[GGA-PBEsol] orthorhombic ZnSiN2, external pressure of 20 GPa: volume = 9.5 Å³/atom
[GGA-PBEsol] calcium zinc phosphide CaZn2P2 (space group P-3m1), biaxial ε_∥ = +1%, (0001) plane: mean electron effective mass = 0.32 m_e
[GFN1-xTB (tight binding)] molybdenum sulfide MoS2, sheet, biaxial strain ε_∥ = +1.2%: energy relative to the unstrained cell = 2.993 meV/atom, mean in-plane stress, positive in tension = 1.254 N/m
[GGA-PBEsol] Ga3Al2Sb5 (space group C2): mean electron effective mass = 0.03 m_e
[GGA-PBEsol] α-CsCl (space group Pm-3m): energy relative to the rocksalt structure = 12.32 meV/atom
[GGA-PBEsol] gold chromium gallium oxide AuCr2GaO4 (space group C2/m), biaxial ε_∥ = -2%, (001) plane (remark: not the ground state): density of states within about 0.2 eV of the Fermi level = 0.178 states/eV per atom, spin polarisation near the Fermi level = 18.87 %, largest spin moment on one atom = 2.263 μB, energy relative to the unstrained cell = 8.673 meV/atom, mean in-plane stress, positive in tension = -6.359 GPa
[GGA-PBE] lanthanum titanium iron oxide La2TiFeO6 (space group R-3), biaxial ε_∥ = -1%, (0001) plane: density of states within about 0.2 eV of the Fermi level = 0.334 states/eV per atom, spin polarisation near the Fermi level = -100 %, largest spin moment on one atom = 3.373 μB
[GGA-PBE] α-TeO2: static dielectric constant = 24.2; vs measured: static permittivity 23.4 (single crystal, 298 K)
[MACE-MPA-0 (machine-learned potential)] intermetallic Ta5Nb2Ru7 (space group P4/mmm), +4.5% (001) biaxial strain, out-of-plane dimension fixed: energy relative to the unstrained cell = 80.77 meV/atom, mean in-plane stress, positive in tension = 15.84 GPa
[r²SCAN] titanium zirconium vanadium silicide TiZrVSi6 (space group P2): formation energy = -0.43 eV/atom
[r²SCAN] intermetallic Mn2CoNi (space group Pmmm), external pressure of 8 GPa: net magnetic moment = 0.32 μB/atom
[GGA-PBEsol] ordered ZnS0.5Se0.5 (space group P3m1), biaxial ε_∥ = -1%, (0001) plane: hole mass (harmonic mean over directions) = 0.339 m_e, energy relative to the unstrained cell = 2.351 meV/atom, mean in-plane stress, positive in tension = -1.499 GPa
[PET-MAD-S 1.6 (machine-learned potential)] lead palladium sulfide PbPdS2 (space group Imma), external pressure of 8 GPa: volume = 19.4 Å³/atom
[rev-vdW-DF2] Cd2Ge2SSeTe2 (space group Pm): density = 6.064 g/cm³, mean distance to the nearest neighbour = 2.746 Å, lattice constant a = 4.236 Å, lattice constant b = 4.108 Å, lattice constant c = 11.59 Å, β of the conventional cell = 91.43 °
[MACE-MPA-0 (machine-learned potential)] intermetallic CaPt2Al9 (space group P6/mmm), biaxial ε_∥ = -1%, (0001) plane: energy relative to the unstrained cell = 1.791 meV/atom, mean in-plane stress, positive in tension = -1.578 GPa
[r²SCAN] ordered Ba0.5Sr0.5Hf0.5Ti0.5O3 (space group Pmmm), biaxial ε_∥ = +1%, (100) plane: calculated band gap = 2.76 eV